Computed values

formula; space group; system; theory; remark; result
monoclinic HfO₂; -; (Hᵢ–Ba_Hf) defect complex, M_tot = 1 μ_B at q = -2, M_tot = 0 μ_B at q = -3; DD-r2SCAN; one charge is never the lowest (negative U); "mass-weighted displacement ΔQ between the charge states (-2/-3) 4.18 amu^½ Å; largest displacement of an atom between the charge states (-2/-3) 0.35 Å"
hexagonal GeO₂; -; V_O center, total magnetic moment 1 μB for q = +1 and 0 μB for q = 0, metastable configuration at q = 0; DD-r2SCAN; one charge is never the lowest (negative U); "mass-weighted displacement ΔQ between the charge states (+1/0) 4.14 amu^½ Å; largest displacement of an atom between the charge states (+1/0) 0.39 Å"
3C-SiC; -; Sc_Si center, M_tot = 1 μ_B at q = 0, M_tot = 0 μ_B at q = -1; HSE06 hybrid DFT; -; "mass-weighted displacement ΔQ between the charge states (0/-1) 1.18 amu^½ Å; largest displacement of an atom between the charge states (0/-1) 0.16 Å"
wurtzite AlN; P6₃mc; Sr_Al center, total magnetic moment 3 μB for q = +2 and 2 μB for q = +1, metastable configuration at q = +1; r2SCAN meta-GGA; "the spin is unsure; one charge would lose its carrier to a band"; "mass-weighted displacement ΔQ between the charge states (+2/+1) 1.73 amu^½ Å; largest displacement of an atom between the charge states (+2/+1) 0.14 Å"
sapphire (Al₂O₃); -; As_Al center, total magnetic moment 1 μB for q = -3 and 0 μB for q = -4, metastable configuration at q = -3; HISS; "one charge is never the lowest (negative U); an unsure charge correction"; "mass-weighted displacement ΔQ between the charge states (-3/-4) 5.58 amu^½ Å; largest displacement of an atom between the charge states (-3/-4) 0.57 Å"
tetragonal SrTiO3; I4/mcm; vacancy of Ti, net spin 1 μB at charge -3 and 0 μB at charge -4; r2SCAN meta-GGA; "one charge is never the lowest (negative U); one charge would lose its carrier to a band; depends on the cell's size; may include a distortion of the host itself"; "mass-weighted displacement ΔQ between the charge states (-3/-4) 2.97 amu^½ Å; largest displacement of an atom between the charge states (-3/-4) 0.24 Å"
beta-Si₃N₄; -; (Si_N–Mg_Si) defect complex, N site in a shell of 3 Si, mean radius 1.74 Å, charge states -2 and -3 with net moments of 1 μB and 0 μB respectively; HISS; the pair isn't bound at some charges; "mass-weighted displacement ΔQ between the charge states (-2/-3) 2.59 amu^½ Å; largest displacement of an atom between the charge states (-2/-3) 0.27 Å"
c-BN; -; Fe_B center, M_tot = 5 μ_B at q = 0, M_tot = 4 μ_B at q = -1; HSE06 hybrid DFT; -; "mass-weighted displacement ΔQ between the charge states (0/-1) 0.35 amu^½ Å; largest displacement of an atom between the charge states (0/-1) 0.03 Å"
monoclinic ZrO₂; -; Cd_Zr center, M_tot = 1 μ_B at q = +1, M_tot = 0 μ_B at q = 0; HISS; the same atoms are lower as another defect; "mass-weighted displacement ΔQ between the charge states (+1/0) 2.79 amu^½ Å; largest displacement of an atom between the charge states (+1/0) 0.18 Å"
anatase TiO2; I41/amd; vanadium (V, which isn't a vacancy) on Ti's site, net spin 1 μB at charge +2 and 0 μB at charge +1; r2SCAN meta-GGA; "the same atoms are lower as another defect; one charge would lose its carrier to a band"; "mass-weighted displacement ΔQ between the charge states (+2/+1) 2.05 amu^½ Å; largest displacement of an atom between the charge states (+2/+1) 0.15 Å"
α-quartz SiO₂; -; (V_O–C_Si) defect complex, total magnetic moment 1 μB for q = +1 and 0 μB for q = 0, metastable configuration at q = 0; HISS; one charge is never the lowest (negative U); "mass-weighted displacement ΔQ between the charge states (+1/0) 11.01 amu^½ Å; largest displacement of an atom between the charge states (+1/0) 1.15 Å"
O interstitial near the amorphous Al₂O₃/amorphous In₃GaZn₂O₈ interface; -; 3.6 Å into the amorphous Al2O3 from interface 1, bonded to 1 Al + 1 In + 1 O at charge +1, bonded to 3 Al at charge -2; HSE06 hybrid DFT; "one site in one model; this method missed its lab check; includes rebonding"; mass-weighted displacement ΔQ between the charge states (0/-2) 16.4 amu^½ Å
O vacancy near the interface of Hf₀.₅Zr₀.₅O₂ on SiO₂ on Si(001); -; interface 4 between the lower (001) face of Si and amorphous SiO₂, 2.6 Å into the SiO₂, 2 Si nearest neighbours; HSE06 hybrid DFT; "one site in one model; a metastable level; includes a wider rearrangement of the stack; not converged with the cell's size; this method missed its lab check; includes rebonding"; mass-weighted displacement ΔQ between the charge states (+2/+1) 17.1 amu^½ Å
rocksalt MgO; -; Re_Mg center, M_tot = 3 μ_B at q = +2, M_tot = 2 μ_B at q = +1; r2SCAN meta-GGA; -; "mass-weighted displacement ΔQ between the charge states (+2/+1) 1.05 amu^½ Å; largest displacement of an atom between the charge states (+2/+1) 0.10 Å"
monoclinic Ga₂O₃; -; (V_O–Ca_Ga) defect complex, mean bond lengths 1.84 Å to the 4 O neighbours of the Ga site and 1.91 Å to the 3 Ga neighbours of the O site, net magnetization 1 μB at charge +2 and 0 μB at charge +1, metastable configuration of charge +1; r2SCAN meta-GGA; one charge would lose its carrier to a band; "mass-weighted displacement ΔQ between the charge states (+2/+1) 2.28 amu^½ Å; largest displacement of an atom between the charge states (+2/+1) 0.21 Å"
zincite (ZnO); -; (V_O–Ag_Zn) defect complex, M_tot = 1 μ_B at q = +2, M_tot = 0 μ_B at q = +1; r2SCAN meta-GGA; one charge would lose its carrier to a band; "mass-weighted displacement ΔQ between the charge states (+2/+1) 8.73 amu^½ Å; largest displacement of an atom between the charge states (+2/+1) 0.77 Å"
c-Si; -; (B_Si–Al_Si) defect complex, M_tot = 0 μ_B at q = 0, M_tot = 1 μ_B at q = -1; HSE06 hybrid DFT; -; "mass-weighted displacement ΔQ between the charge states (0/-1) 0.84 amu^½ Å; largest displacement of an atom between the charge states (0/-1) 0.11 Å"
In vacancy in the interfacial region of pseudomorphic In₀.₅Ga₀.₅As on InP(001); -; 2.2 Å into the In₀.₅Ga₀.₅As from interface 1, site bonded to 4 As; HSE06 hybrid DFT; "one site in one model; one charge is only metastable; a nearby site is lower; a lower state of another sort isn't counted; the defect moves or rebonds away from this site; this method missed its lab check; includes rebonding"; mass-weighted displacement ΔQ between the charge states (+1/-3) 22.4 amu^½ Å
cubic BAs; F-43m; Ni on B's site, net spin 3 μB at charge 0 and 2 μB at charge -1; HISS; -; "mass-weighted displacement ΔQ between the charge states (0/-1) 1.89 amu^½ Å; largest displacement of an atom between the charge states (0/-1) 0.13 Å"
interstitial H near the interface of Al2O3 on Ge(001); -; 0.2 Å into the Ge from interface 1, the upper (001) face of Ge against Al2O3, bonded to 1 O at charge +1, bonded to 1 Ge at charge -1; HSE06 hybrid DFT; "one site in one model; one charge is only metastable; its depth differs with its charge; this method missed its lab check; includes rebonding"; mass-weighted displacement ΔQ between the charge states (+1/-1) 12.9 amu^½ Å
zinc-blende GaP; F-43m; interstitial P, net spin 0 μB at charge +1 and 1 μB at charge 0, in a metastable form at charge +1; r2SCAN meta-GGA; -; "mass-weighted displacement ΔQ between the charge states (+1/0) 4.33 amu^½ Å; largest displacement of an atom between the charge states (+1/0) 0.33 Å"
H interstitial close to the Si(001)/SiO₂ interface; -; depth of 2.7 Å in amorphous SiO₂ from interface 1, 1 O neighbor(s) in charge state +1, 1 Si neighbor(s) in charge state -1; HSE06 hybrid DFT; "one site in one model; its depth differs with its charge; this method missed its lab check; includes rebonding"; mass-weighted displacement ΔQ between the charge states (+1/-1) 7.4 amu^½ Å
C; Fd-3m; Zn on C's site, net spin 3 μB at charge +1 and 2 μB at charge 0; HISS; the spin is unsure; "mass-weighted displacement ΔQ between the charge states (+1/0) 0.60 amu^½ Å; largest displacement of an atom between the charge states (+1/0) 0.05 Å"
InGaZnO4; P2/m; N on O's site next to Sn on In's site, with its cations ordered, on the In site with 6 O neighbours at a mean 2.19 Å and the O site with 3 In + 1 Zn neighbours at a mean 2.12 Å, net spin 2 μB at charge +2 and 1 μB at charge +1, in a metastable form at charge +1; HSE06 hybrid DFT; "one charge is never the lowest (negative U); the pair isn't bound at some charges"; "mass-weighted displacement ΔQ between the charge states (+2/+1) 2.93 amu^½ Å; largest displacement of an atom between the charge states (+2/+1) 0.15 Å"